Computed values

We ran HSE06 hybrid DFT on oxygen interstitial near the heterointerface of an amorphous Hf0.5Zr0.5O2 film on amorphous SiO2 (host a-Hf0.5Zr0.5O2, depth from interface 2: 5.8 Å, bonded neighbors: 2 O at q = +2, 1 Hf and 2 Zr at q = -2) (remark: one site in one model; its depth differs with its charge; this method missed its lab check) and found that its isotropic part of the 17O hyperfine tensor at the atom with the largest spin, charge state +1 is -55.4 MHz.